Computed values

compound	case	functional	remark	energy of the final state relative to the neutral passivated site alone and a hole at the valence edge of 4H-SiC [eV]
near-interface Si dangling bond with two C and one N back-bonds at nitrided SiO2 on 4H-SiC(11-20)	0.6 Å into the 4H-SiC from interface 1, total charge +1, reaction: among the atoms of Si-H, a step that forms C-H	r²SCAN	one path at one site in one model; the end is hardly a minimum; the end differs between HSE06 and r2SCAN; the same calculation in HSE06 missed its lab check	2.78